DFT results

Task: estimate the RPBE result for lithium niobate (R3c) (LiNbO3-type structure, in hydrostatic tension) (remark: past the first instability in r2SCAN).
Answer: σ_hyd (tensile, mean linear strain 4.7%) 5.62 GPa and σ_hyd (tensile, mean linear strain 6%) 5.41 GPa

Q: What does transition-state theory on rev-vdW-DF2//r²SCAN+rVV10 give for the reaction O-H* + Ru(EtCp)2 → O-Ru(EtCp)* + EtCpH (Ru(EtCp)2 = bis(ethylcyclopentadienyl)ruthenium) at a full inhibitor layer of methanesulfonic acid (bound by MeSO3H + OH* → CH3SO3* + H2O; 3.4 per nm²), less one molecule per cell, on amorphous SiO₂ with 4.1 OH/nm² (1.45 nm² cell, gas at 10 Pa) (remark: not checked against measurements; from a constrained structure, not a true saddle; one patch of a glass that a learned potential made; the slab has a lower form; with estimated vibrations)?
A: The kB T² d ln k/dT for the reaction from the adsorbed state at 250 °C is 2.88 eV, the log10 of the rate constant from the adsorbed state in s⁻¹ at 250 °C is -16.7, the log10 kr (reverse reaction, kr in s⁻¹) at 250 °C is 4.2 and the log10 γ (γ = reaction probability per collision) at 250 °C is -28.4.

Task: estimate the RPBE//rev-vdW-DF2 result for the bond-breaking step that turns adsorbed CH₃CHO into adsorbed CH₃CO plus hydrogen adatom on Co/Si-terminated CoSi₂(110).
Answer: intrinsic activation energy of the surface step, from the adsorbed reactant 0.83 eV and ETS − E(gas-phase reactant) -0.10 eV

Task: estimate the rev-vdW-DF2 with spin-orbit coupling result for few-layer MoS₂ (8 layers, stacked AbA/BcB/CaC/AbA/BcB/CaC/AbA/BcB) (sites lettered from the bottom, anions in capitals) (remark: not checked against measurements).
Answer: atom-averaged electrostatic potential of layer 2 minus that of layer 1 (counting from the bottom) -53.1 mV, atom-averaged electrostatic potential of layer 3 minus that of layer 2 (counting from the bottom) -63.2 mV, atom-averaged electrostatic potential of layer 4 minus that of layer 3 (counting from the bottom) -63.2 mV, atom-averaged electrostatic potential of layer 5 minus that of layer 4 (counting from the bottom) -63.3 mV, atom-averaged electrostatic potential of layer 6 minus that of layer 5 (counting from the bottom) -63.2 mV and atom-averaged electrostatic potential of layer 7 minus that of layer 6 (counting from the bottom) -63.4 mV

Task: estimate the r²SCAN on HSE06 geometries result for a substitutional P impurity at the Si site paired with a H interstitial in zinc-blende SiGe (an ordered alloy, charge +1, spin 1/2, about C3v symmetry, nucleus: Si with 4 Ge at 2.39 to 2.40 Å, 5.79 Å from the atom with the most spin, mean of 3 alike) (remark: this charge is never the stable one).
Answer: Voronoi spin population of the atom 0.022 electrons

Task: estimate the GGA-PBEsol result for cobalt aluminide (Pm3̄m) (in tension along [111], other stresses relaxed).
Answer: tensile Cauchy stress σ at a strain of 1% 3.45 GPa, tensile Cauchy stress σ at a strain of 2.5% 8.05 GPa, tensile Cauchy stress σ at a strain of 5% 14.3 GPa, tensile Cauchy stress σ at a strain of 7.5% 19.2 GPa, tensile Cauchy stress σ at a strain of 10% 22.9 GPa and tensile Cauchy stress σ at a strain of 12.5% 25.5 GPa

Q: What does RPBE//r²SCAN+rVV10 give for the etch step *WCl4 + *Cl → WCl5(g) (the W is an adatom, and takes Cl from the terrace) on W(110) with a terrace Cl density of 5.3 per nm² (1.13 nm² cell) (remark: not checked against measurements)?
A: The ΔEr for forming the adsorbed products, before they desorb is 0.26 eV.

Task: estimate the r²SCAN result for a Ga atom (bonded to 4 O; 3.37 Å from the defect) at interstitial H (charge -1; as a hydroxyl; nearest metals Zn at 2.3 Å, In at 2.5 Å, In at 2.6 Å, In at 2.7 Å and In at 2.9 Å) in melt-quenched amorphous InGaZnO₄ (quench rate 270 K/ps) (remark: not checked against measurements; a learned potential made the glass; metals trap two of the electrons, and in HSE06 such forms are almost never as stable as charge +1; without the cell's charged background, about 0.2 eV higher per unit of positive charge; with the core hole its sign may differ).
Answer: initial-state Ga 1s core-level binding energy shift relative to the Ga average in the defect-free film 0.18 eV and initial-state contribution to the Ga 1s binding energy shift, referenced to the same atom with no defect present -0.50 eV

Task: estimate the transition-state theory on optB88-vdW//r²SCAN+rVV10 result for tricarbonyl(trimethylenemethane)ruthenium adsorbed on amorphous Si3N4 with 4.3 F and 4.3 NH per nm² (1.16 nm² cell, gas at 10 Pa) (remark: not checked against measurements; one patch of a glass that a learned potential made; the slab has a lower form).
Answer: log10 of the fractional coverage of physisorbed or chemisorbed intact molecules in equilibrium with the gas at 250 °C, not counting reactions -6.1

Q: What does PBE0-D3(BJ) give for gaseous InH3(CO)?
A: The dipole moment is 1.64 D, the HOMO eigenvalue is -7.94 eV, the theoretical frontier orbital energy gap is 6.13 eV, the zero-point energy (ZPE) is 63.1 kJ mol⁻¹, the S°_298 is 318 J/(mol K) and the harmonic frequency of the strongest IR band is 1795 cm⁻¹.

Q: What does r²SCAN give for an In atom (bonded to 6 O; 2.78 Å from the defect) at interstitial H (charge -1; as a hydroxyl; nearest metals Zn at 2.4 Å, In at 2.4 Å, In at 2.8 Å, Zn at 3.0 Å and In at 3.0 Å) in amorphous In-Zn-O with In:Zn = 1:2 (remark: not checked against measurements; a learned potential made the glass; it may ionize in a larger cell; metals trap two of the electrons, and in HSE06 such forms are almost never as stable as charge +1; without the cell's charged background, about 0.2 eV higher per unit of positive charge; with the core hole its sign may differ)?
A: The initial-state In 1s core-level binding energy shift relative to the In average in the defect-free film is -0.24 eV and the initial-state contribution to the In 1s binding energy shift, referenced to the same atom with no defect present is -0.19 eV.

Task: estimate the r²SCAN result for a substitutional H impurity at the O site in wurtzite beryllium oxide (charge -1, H relaxed off the site, like an interstitial beside a vacancy).
Answer: H–Be distance for the 2 nearest Be atoms among the neighbors of H and of its initial site 1.36 Å, H–Be stretching force constant for the 2 nearest Be atoms among the neighbors of H and of its initial site 7.5 eV/Å², 3rd shortest H–Be distance, counting neighbors of H and of its unrelaxed position 1.58 Å, stretching constant k(H–Be) for the 3rd nearest Be among atoms neighboring H or its starting site 0.0 eV/Å², H–O distance for the 2 nearest O atoms among the neighbors of H and of its initial site 2.02 Å and H–O stretching force constant for the 2 nearest O atoms among the neighbors of H and of its initial site 5.5 eV/Å²